* chlorine ingress at the (111) face of copper, 2.0 Cl atoms/nm², from its most stable site on the surface to that 2.15 to 4.3 Å deep: RPBE + harmonic transition-state theory on rescaled rev-vdW-DF2 geometries and vibrations (remark: not checked against measurements; a whole plane shifted sideways, so it may depend on the slab's size; the saddle leads to a state with a displaced host atom) log10 of the rate constant in s⁻¹ (200 °C) -37.8, log10 of the rate constant in s⁻¹ (300 °C) -29.1, log10 of the rate constant in s⁻¹ (400 °C) -23.0
* alpha-MoO3 (space group Pnma), interstitial Ar: r²SCAN+rVV10 with HSE06 band edges (remark: a lower state may be missing; the carriers may be the host's own) zero phonon line (hole capture at charge +1) 1.86 eV
* Pt2Si (space group I4/mmm), (110) surface, 16.7 Å slab, relaxed in the 1×1 cell, cut between atomic planes 1.39 Å apart, with Pt outermost on one side and Si on the other, on the side cut with Si outermost, for the Pt atom 1.23 Å below the outermost atom: r²SCAN outward displacement from the bulk site 0.04 Å, lateral displacement from the bulk site 0.00 Å, Bader charge -0.97 e, shortest Pt-Si distance 2.382 Å
* hexagonal Ti (space group P6<sub>3</sub>/mmc), Ni diffusion via vacancies, on Ti's site, paired with a vacancy of Ti: optB86b-vdW on r²SCAN geometries (remark: the same calculation in r2SCAN missed its lab check on differences between solutes; a lower path may be missing) activation energy of diffusion with equilibrium vacancies 2.86 eV, activation energy of diffusion at a fixed vacancy concentration 0.68 eV
* cubic InAl<sub>3</sub>P<sub>4</sub> (space group P-43m), Ag-on-In substitution, an ordered alloy: HSE06 highest stable charge 1 e, lowest stable charge -2 e
* InMe3 adsorbed on β-Si3N4(0001) with 6.0 Cl and 6.0 NH per nm², coverage 0.67 per nm², intact: r²SCAN+rVV10 (remark: at best metastable, as a reacted form is lower in r2SCAN+rVV10) deformation energy of the surface 0.00 eV, deformation energy of the adsorbate 0.01 eV, interaction energy of the deformed adsorbate and surface -0.46 eV, nonlocal dispersion term of the adsorption energy -0.28 eV
* added sulfur atom in amorphous Ti<sub>37</sub>Al<sub>27</sub>C<sub>36</sub>, mean over cells, most stable site half filled in equilibrium with ideal triplet S2 gas: RPBE on rescaled r²SCAN geometries (remark: not checked against measurements; a site's energy may be too low, if the glass itself settled; a cell of the glass isn't fully settled; a most stable site has a host atom moved to another place, and a lower one may have been missed; the glass itself settled at a site, which makes this unsure; a learned potential made the glass) log10 of the gas pressure in bar (25 °C) -46.9, log10 of the gas pressure in bar (100 °C) -35.5, log10 of the gas pressure in bar (400 °C) -15.3
* GeH<sub>3</sub> + CHF<sub>3</sub> abstraction channel of the gas-phase GeH<sub>4</sub> + CF<sub>3</sub> reaction: transition-state theory with Eckart tunneling on ωB97M-V//ωB97X-D3(BJ) log10 of the rate constant in cm³ molecule⁻¹ s⁻¹ (100 °C, high-pressure limit) -13.8, log10 of the rate constant in cm³ molecule⁻¹ s⁻¹ (200 °C, high-pressure limit) -13.4, log10 of the rate constant in cm³ molecule⁻¹ s⁻¹ (300 °C, high-pressure limit) -13.2, log10 of the rate constant in cm³ molecule⁻¹ s⁻¹ (400 °C, high-pressure limit) -12.9